Calculations on the reaction O-H* + HfCpCl3 → O-Hf(C5H5)Cl2* + HCl (HfCpCl3 = trichloro(cyclopentadienyl)hafnium) at a full inhibitor layer of bis(dimethylamino)dimethylsilane (bound by SiMe2(NMe2)2 + H* → SiC4H12N* + C2H7N; 2.1 per nm²) on a-SiO2 with a surface OH coverage of 4.1 per nm² (1.45 nm² periodic slab, gas held at 10 Pa) with transition-state theory on HSE06-D3(BJ)//r2SCAN+rVV10 (remark: not checked against measurements; one patch of a glass that a learned potential made; the slab has a lower form; with estimated vibrations) yield an Arrhenius activation energy Ea with the adsorbed state as initial state, T = 250 °C of 1.09 eV, a log k (base 10, k in s⁻¹) for the surface reaction from the adsorbed state at 250 °C of 0.7, a log10 of the rate constant of the reverse reaction in s⁻¹ at 250 °C of 10.9 and a log10 of the reactive sticking probability at 250 °C of -9.8.
With transition-state theory on optB88-vdW//r2SCAN+rVV10, we obtain for the reaction HfCp2Cl2 → C10H9Cl2Hf* + H* (by C-H scission; HfCp2Cl2 = dichlorobis(cyclopentadienyl)hafnium) at a full inhibitor layer of bis(dimethylamino)dimethylsilane (bound by SiMe2(NMe2)2 → SiC4H12N* + C2H6N*; 1.3 per nm²) on bare (110) face of tungsten (1.48 nm² periodic slab, gas held at 10 Pa) (remark: not checked against measurements; the inhibitors move aside, over an unknown barrier; with estimated vibrations) an Arrhenius activation energy Ea with the adsorbed state as initial state, T = 250 °C of 1.32 eV, a log k (base 10, k in s⁻¹) for the surface reaction from the adsorbed state at 250 °C of -0.8, a log10 of the rate constant of the reverse reaction in s⁻¹ at 250 °C of 4.1 and a log10 of the reactive sticking probability at 250 °C of -14.4.
Calculations on the reaction HfCl4 → HfCl3* + Cl* at a full inhibitor layer of pyridine (bound by pyridine → C5H4N* + ½ H2; 4.7 per nm²) on bare (111) face of copper (1.48 nm² periodic slab, gas held at 10 Pa) with transition-state theory on optB88-vdW//r2SCAN+rVV10 (remark: not checked against measurements; the inhibitors move aside, over an unknown barrier; with estimated vibrations) yield an Arrhenius activation energy Ea with the adsorbed state as initial state, T = 250 °C of 1.15 eV, a log k (base 10, k in s⁻¹) for the surface reaction from the adsorbed state at 250 °C of 1.7, a log10 of the rate constant of the reverse reaction in s⁻¹ at 250 °C of 11.0 and a log10(r_fwd / s⁻¹) per site at 250 °C, reverse reaction neglected of -7.0.
Calculations on the reaction [C5H7O2]* + Ru(tmm)(CO)3 → [C5H7O2]Ru(tmm)(CO)2* + CO (Ru(tmm)(CO)3 = tricarbonyl(trimethylenemethane)ruthenium) at a full inhibitor layer of acetylacetone (enol) (bound by Hacac + NH2* → C5H7O2* + NH3; 3.4 per nm²) on amorphous Si3N4 with 4.3 NH2 and 4.3 NH per nm² (1.16 nm² cell, gas at 10 Pa) with transition-state theory on HSE06-D3(BJ)//r2SCAN+rVV10 (remark: not checked against measurements; from a constrained structure, not a true saddle; its edge-sharing tetrahedra may be unusually reactive; one patch of a glass that a learned potential made; the slab has a lower form; with estimated vibrations) yield an Arrhenius activation energy Ea with the adsorbed state as initial state, T = 250 °C of 1.95 eV, a log k (base 10, k in s⁻¹) for the surface reaction from the adsorbed state at 250 °C of -5.4, a log10 of the rate constant of the reverse reaction in s⁻¹ at 250 °C of 4.5 and a log10 of the reactive sticking probability at 250 °C of -19.2.
With transition-state theory on r2SCAN+rVV10, we obtain for the reaction [C2H5O]* + Ru(tmm)(CO)3 → [C2H5O]Ru(tmm)(CO)2* + CO (Ru(tmm)(CO)3 = tricarbonyl(trimethylenemethane)ruthenium) at a full inhibitor layer of ethanol (bound by EtOH + OH* → C2H5O* + H2O; 4.1 per nm²), less one molecule per cell, on a-TiO2 with a surface OH coverage of 4.1 per nm² (1.46 nm² periodic slab, gas held at 10 Pa) (remark: not checked against measurements; an unconfirmed saddle; one patch of a glass that a learned potential made; with estimated vibrations) an Arrhenius activation energy Ea with the adsorbed state as initial state, T = 250 °C of 1.59 eV, a log₁₀ of the Arrhenius prefactor for the surface reaction starting from the adsorbed state, in s⁻¹, at 250 °C of 12.6, a log k (base 10, k in s⁻¹) for the surface reaction from the adsorbed state at 250 °C of -2.7, a log10 of the rate constant of the reverse reaction in s⁻¹ at 250 °C of 5.9 and a log10 of the reactive sticking probability at 250 °C of -15.3.
With transition-state theory on rev-vdW-DF2//r2SCAN+rVV10, we obtain for the reaction Ru(EtCp)2 → C14H17Ru* + H* (by C-H scission, and then H2O leaves to the gas, taking the surface's OH with it; Ru(EtCp)2 = bis(ethylcyclopentadienyl)ruthenium) on Cu native-oxide surrogate, Cu2O(100) with 5.6 bridging OH per square nanometer (1.43 nm² periodic slab, gas held at 10 Pa) (remark: this method missed its lab check on sticking probabilities) an Arrhenius activation energy Ea with the adsorbed state as initial state, T = 250 °C of 1.44 eV, a log k (base 10, k in s⁻¹) for the surface reaction from the adsorbed state at 250 °C of -0.4, a log10 of the rate constant of the reverse reaction in s⁻¹ at 250 °C of 0.8 and a log10 of the reactive sticking probability at 250 °C of -10.7.
Calculations on the reaction [C6H13S]* + MoCl5 → Cl* + [C6H13S]MoCl4 at a full inhibitor layer of hexanethiol (bound by HexSH + OH* → C6H13S* + H2O; 4.5 per nm²) on amorphous Al2O3 with 7.2 OH per nm² (1.11 nm² cell, gas at 10 Pa) with transition-state theory on rev-vdW-DF2//r2SCAN+rVV10 (remark: not checked against measurements; from a constrained structure, not a true saddle; one patch of a glass that a learned potential made; the slab has a lower form; the top may be a constrained point on the way into the layer; with estimated vibrations) yield an Arrhenius activation energy Ea with the adsorbed state as initial state, T = 400 °C of 0.86 eV, a log k (base 10, k in s⁻¹) for the surface reaction from the adsorbed state at 400 °C of 3.9 and a log10 of the reactive sticking probability at 400 °C of -10.1.
With transition-state theory on optB88-vdW//r2SCAN+rVV10, we obtain for the reaction HfCl4 → HfCl3* + Cl* at a full inhibitor layer of aniline (bound by aniline → C6H6N* + ½ H2; 4.5 per nm²) on clean (100) surface of TiN (1.78 nm² periodic slab, gas held at 10 Pa) (remark: not checked against measurements; from a constrained structure, not a true saddle; the inhibitors move aside, over an unknown barrier; with estimated vibrations) an Arrhenius activation energy Ea with the adsorbed state as initial state, T = 250 °C of 1.51 eV, a log k (base 10, k in s⁻¹) for the surface reaction from the adsorbed state at 250 °C of -3.0 and a log10 of the reactive sticking probability at 250 °C of -16.4.
With transition-state theory on rev-vdW-DF2//r2SCAN+rVV10, we obtain for the reaction SiMe2(tBu)(NMe2) → C8H20NSi* + H* (by C-H scission; SiMe2(tBu)(NMe2) = (tert-butyl)(dimethylamino)dimethylsilane) on bare (0001) face of ruthenium (1.01 nm² periodic slab, gas held at 10 Pa) (remark: this method missed its lab check on sticking probabilities) an Arrhenius activation energy Ea with the adsorbed state as initial state, T = 250 °C of 0.25 eV, a log k (base 10, k in s⁻¹) for the surface reaction from the adsorbed state at 250 °C of 10.1, a log10 of the rate constant of the reverse reaction in s⁻¹ at 250 °C of 2.2 and a log10 of the reactive sticking probability at 250 °C of -0.7.
With transition-state theory on ωB97M-V//r2SCAN+rVV10, we obtain for the reaction O-H* + Ru(tmm)(CO)3 → O-Ru(CO)3(tmm·H)* (Ru(tmm)(CO)3 = tricarbonyl(trimethylenemethane)ruthenium) at a full inhibitor layer of 3-hexyne (bound by hexyne + H* → C6H11*; 2.5 per nm²) on amorphous HfO2 with 6.7 OH per nm² (1.19 nm² cell, gas at 10 Pa) (remark: not checked against measurements; one patch of a glass that a learned potential made; with estimated vibrations) an Arrhenius activation energy Ea with the adsorbed state as initial state, T = 250 °C of 2.66 eV, a log k (base 10, k in s⁻¹) for the surface reaction from the adsorbed state at 250 °C of -13.7, a log10 of the rate constant of the reverse reaction in s⁻¹ at 250 °C of -2.2 and a log10(r_fwd / s⁻¹) per site at 250 °C, reverse reaction neglected of -22.1.
With transition-state theory on r2SCAN+rVV10, we obtain for the reaction Mo(NtBu)2(NMe2)2 → Mo(NtBu)2(NMe2)* + NMe2* (Mo(NtBu)2(NMe2)2 = bis(tert-butylimido)bis(dimethylamido)molybdenum) at a full inhibitor layer of butanethiol (bound by BuSH → C4H9S* + ½ H2; 5.9 per nm²) on bare Mo(110) (1.54 nm² cell, gas at 10 Pa) (remark: not checked against measurements; a surface atom is drawn up, over an unknown barrier; from a constrained structure, not a true saddle; its electronic state is in doubt; the top may be a constrained point on the way into the layer; with estimated vibrations) an Arrhenius activation energy Ea with the adsorbed state as initial state, T = 250 °C of 7.70 eV, a log₁₀ of the Arrhenius prefactor for the surface reaction starting from the adsorbed state, in s⁻¹, at 250 °C of 9.5, a log k (base 10, k in s⁻¹) for the surface reaction from the adsorbed state at 250 °C of -64.6 and a log10 of the reactive sticking probability at 250 °C of -79.0.
With transition-state theory on ωB97M-V//r2SCAN+rVV10, we obtain for the reaction Mo(CO)6 → Mo(CO)5* + CO on silicon (100)-(2×1) surface in which every dimer carries one OH group and one hydrogen atom (OH always on the same side of the row) (1.18 nm² periodic slab, gas held at 10 Pa) (remark: r2SCAN+rVV10 missed its lab check on sticking probabilities) an Arrhenius activation energy Ea with the adsorbed state as initial state, T = 250 °C of 1.40 eV, a log k (base 10, k in s⁻¹) for the surface reaction from the adsorbed state at 250 °C of -0.7, a log10 of the rate constant of the reverse reaction in s⁻¹ at 250 °C of 7.3 and a log10 of the reactive sticking probability at 250 °C of -13.1.
Calculations on the reaction O-H* + MoO2Cl2 → O-MoO2Cl* + HCl at a full inhibitor layer of aniline (bound by aniline + OH* → C6H6N* + H2O; 2.7 per nm²), less one molecule per cell, on native oxide of molybdenum, modeled as amorphous MoO3 with 4.1 OH per nm² (1.46 nm² periodic slab, gas held at 10 Pa) with transition-state theory on HSE06-D3(BJ)//r2SCAN+rVV10 (remark: not checked against measurements; a structure isn't fully relaxed; from a constrained structure, not a true saddle; one patch of a glass that a learned potential made; with estimated vibrations) yield an Arrhenius activation energy Ea with the adsorbed state as initial state, T = 400 °C of 1.13 eV, a log k (base 10, k in s⁻¹) for the surface reaction from the adsorbed state at 400 °C of 4.8 and a log10 of the rate constant of the reverse reaction in s⁻¹ at 400 °C of 8.5.
Calculations on the reaction O-H* + RuCp2 → O-Ru(C5H5)* + CpH (RuCp2 = bis(cyclopentadienyl)ruthenium) on a-WO3 with 4.1 OH/nm² (W native oxide model) (1.46 nm² periodic slab, gas held at 10 Pa) with transition-state theory on rev-vdW-DF2//r2SCAN+rVV10 (remark: this method missed its lab check on sticking probabilities; an approximate top, which may be no true saddle; one patch of a glass that a learned potential made; with estimated vibrations) yield an Arrhenius activation energy Ea with the adsorbed state as initial state, T = 250 °C of 1.08 eV, a log k (base 10, k in s⁻¹) for the surface reaction from the adsorbed state at 250 °C of 2.7, a log10 of the rate constant of the reverse reaction in s⁻¹ at 250 °C of 12.0 and a log10 of the reactive sticking probability at 250 °C of -7.1.
Calculations on the reaction O-H* + MoO2Cl2 → O-MoO2Cl* + HCl at a full inhibitor layer of acetic acid (bound by AcOH + OH* → C2H3O2* + H2O; 3.9 per nm²), less one molecule per cell, on a-Ta2O5 with a surface OH coverage of 4.7 per nm² (1.27 nm² periodic slab, gas held at 10 Pa) with transition-state theory on HSE06-D3(BJ)//r2SCAN+rVV10 (remark: not checked against measurements; from a constrained structure, not a true saddle; one patch of a glass that a learned potential made; the slab has a lower form; with estimated vibrations) yield an Arrhenius activation energy Ea with the adsorbed state as initial state, T = 400 °C of 1.46 eV, a log k (base 10, k in s⁻¹) for the surface reaction from the adsorbed state at 400 °C of 2.3 and a log10 of the reactive sticking probability at 400 °C of -2.3.